Simulation summary

Within harmonic transition-state theory on rev-vdW-DF2, the SiH$_3$Cl* → SiH$_2$Cl* + H* step on CsCl-type RuSi(110) with Ru/Si termination and a tmm precoverage of 2.1 nm⁻² (0.97 nm² cell, tmm: trimethylenemethane) (remark: this method missed its lab check on clean surfaces' barriers; it may split as it lands) is found to have a base-10 logarithm of the forward reaction rate constant in s⁻¹ at 200 °C of 10.5, a base-10 logarithm of the forward reaction rate constant in s⁻¹ at 300 °C of 11.0 and a base-10 logarithm of the forward reaction rate constant in s⁻¹ at 400 °C of 11.4.
Within r²SCAN+rVV10, the etch step *Cu + *OH + HBr(g) → *Cu-Br + H2O(g) (HBr turning OH into H2O; once the site has reacted with 1 HBr) on pristine Cu$_2$O(111) (1.24 nm² surface cell) (remark: the surface is metastable, as it has a lower form) is found to have a ZPE correction to the reactant adsorption energy of 0 eV and a zero-point energy correction to the reaction energy from separated reactants to separated products of 0.04 eV.
Within r²SCAN+rVV10, a shorted capacitor of polar (Pca21) Hf0.5Zr0.5O2 (001) on Ti-ended TiN(111) and under Al(111) (8 cation planes thick, ordered alloy, rock-salt TiN and fcc Al strained to fit the film, abrupt single-domain model, polarization counted from cubic fluorite, at the top electrode) (remark: this method missed its lab check; the top electrode is strained by up to 6.9%; an electrode reconstructed; includes any change in the interface's bonding) is found to have an n-type SBH difference between polarization states (away from minus toward the electrode) of -0.45 eV and an effective interfacial screening length of -0.037 angstrom.
An O atom (neighbours Ga at 1.83 Å (which has 4 O), Ga at 1.89 Å (4 O), Zn at 2.18 Å (5 O), In at 2.50 Å (6 O); 3.86 Å from the defect) at an O vacancy (charge +2; the missing O was bonded to 3 Ga; nearest metals Ga at 1.9 Å, Ga at 2.1 Å, Ga at 2.4 Å, Ga at 3.3 Å and Ga at 3.3 Å) in amorphous In-Ga-Zn oxide (In:Ga:Zn = 1:3:2) was studied in LAK on r²SCAN geometries (remark: such values missed their lab check; a learned potential made the glass; includes a lasting rearrangement of the glass), where its ¹⁷O quadrupole coupling C_Q (eQV_zz/h) equals 2.78 MHz and its η$_Q$ equals 0.38.
Mo on Ga's site in zinc-blende GaAs (F-43m) (net spin 2 μB at charge +1 and 1 μB at charge 0) was studied in DD-r²SCAN (remark: the spin is unsure; such values missed their lab check), where its emission FWHM at 0 K for electron capture in charge state +1 equals 0.10 eV and its PL FWHM (0 K, hole capture, initial charge 0) equals 0.09 eV.
Within DD-PBE0 on HSE06 geometries, the Si-C pair (SiGa–CO) in beta-Ga$_2$O$_3$ (charge 0, spin 1/2, on the Ga site with 4 O at a mean 1.84 Å and the O site with 3 Ga at a mean 1.87 Å, about C1 symmetry, nucleus: O with 3 Ga at 1.85 to 1.94 Å, 2.97 Å from the atom with the most spin) is found to have an isotropic ¹⁷O hyperfine constant A$_{iso}$ of -10.2 MHz, an anisotropic ¹⁷O hyperfine coupling constant b (A∥ = a + 2b) of -4.23 MHz, an electric quadrupole interaction constant eQV_zz/h of O-17 of 6.69 MHz and a net unpaired spin inside the atomic Voronoi polyhedron of 0.029 electrons.
Within r2SCAN meta-GGA, the 12 O atoms (those within 4 Å of the defect) at an O vacancy (charge +2; the missing O was bonded to 2 In and 2 Zn; nearest metals Zn at 2.3 Å, In at 2.3 Å, In at 2.3 Å, Zn at 2.8 Å and Zn at 3.2 Å) in amorphous indium gallium zinc oxide with an atomic ratio of In:Ga:Zn = 1:1:2 (remark: not checked against measurements; a learned potential made the glass; without the cell's charged background, about 0.2 eV higher per unit of positive charge) is found to have an average initial-state O 1s BE shift vs. the same atoms in the defect-free cell of 0.47 eV.
the conversion of one adsorbed N$_2$H$_4$ to 2 adsorbed NH$_2$ species on the molybdenum (321) surface precovered by CO at an areal density of 9.0 per nm² (surface cell area 1.11 nm²) was studied in harmonic transition-state theory on rev-vdW-DF2 (remark: this method missed its lab check on clean surfaces' barriers; the layer has a lower arrangement that the search missed; counts from the reactant's rearranged layer; the search may have missed a lower arrangement of the layer; any barrier to entering the layer is left out), where its log10 of the reactive sticking coefficient at 300 °C, neglecting site blocking by the layer equals 0.0.